Formula, Symmetry, System, Theory, Remark, Defect formation energy [eV]
Nb7Rh, "R-3m, no. 166", "neutral missing Nb atom (v_Nb) (site 3 of 3), 32-atom supercell, Rh-rich conditions", PBEsol, -, 3.3
Hf2Ti2S5Se3, "Pm, no. 6", "neutral missing S atom (v_S) (site 2 of 5), 24-atom host supercell, chemical potentials taken from the elemental phases", r2SCAN, doubtful: it includes the strain energy of another functional's geometry, 3.2
NbMo15, "Pm-3m, no. 221", "neutral missing Mo atom (v_Mo) (site 2 of 4), 32-atom supercell, Mo-rich conditions", r2SCAN, -, 3.3
Ni2B, "Pnma, no. 62", "neutral O interstitial (O_i), 24-atom supercell, Ni-rich conditions", HSE06, doubtful: it includes the strain energy of another functional's geometry, 0.6
CuInGa4O8, "F-43m, no. 216", "neutral missing Ga atom (v_Ga), 28-atom host supercell, chemical potentials taken from the elemental phases", mBEEF, doubtful: it includes the strain energy of another functional's geometry, 4.5
FePdNi6, P-6m2, "neutral Ni vacancy (site 1 of 2), 24-atom cell, from the pure elements", HSE06, doubtful: it includes the strain energy of another functional's geometry, 0.0
BaFe2Al9, "P6/mmm, no. 191", "neutral C interstitial (C_i), 24-atom host supercell, chemical potentials taken from the elemental phases", PET-OMat-S (machine-learned potential), -, 2.2
La2Au3AgAl4, "P-4m2, no. 115", "neutral antisite Ag on the Au sublattice (Ag_Au) (5-fold site), 30-atom host supercell, chemical potentials taken from the elemental phases", SOGGA, doubtful: it includes the strain energy of another functional's geometry, 1.1
Ga6Al2N5As3, P1, "neutral Al vacancy (next to 2 N), 32-atom cell, from the pure elements", SOGGA, doubtful: it includes the strain energy of another functional's geometry, 1.9
KTl, "Cmce, no. 64", "neutral missing K atom (v_K) (next to 4 K and 6 Tl), 24-atom supercell, Tl-rich conditions", HSE06, doubtful: it includes the strain energy of another functional's geometry, 0.7
InAlSb2, "R3m, no. 160", "neutral antisite In on the Al sublattice (In_Al) (site 1 of 2), 32-atom host supercell, chemical potentials taken from the elemental phases", PBEsol, -, 0.1
CeNi4B, "P6/mmm, no. 191", "neutral missing Ni atom (v_Ni) (6-fold site), 36-atom host supercell, chemical potentials taken from the elemental phases", MS0, doubtful: it includes the strain energy of another functional's geometry, 1.3
Sc3Cu6Ga5, "C2/m, no. 12", "neutral antisite Ga on the Sc sublattice (Ga_Sc) (17-fold site), 28-atom host supercell, chemical potentials taken from the elemental phases", PBEsol, -, 2.3
Ta2Pt9Ag, P4/mmm, "neutral Ta vacancy, 24-atom cell, from the pure elements", SCAN+rVV10, doubtful: it includes the strain energy of another functional's geometry, 4.3
In4Al4As5Sb3, "Cm, no. 8", "neutral missing Sb atom (v_Sb) (next to 1 Al and 3 In), 32-atom host supercell, chemical potentials taken from the elemental phases", AM05, doubtful: it includes the strain energy of another functional's geometry, 2.0
Ti2Ta5Nb, I4/mmm, "neutral Nb-on-Ti antisite, 32-atom cell, from the pure elements", PBEsol, -, -0.2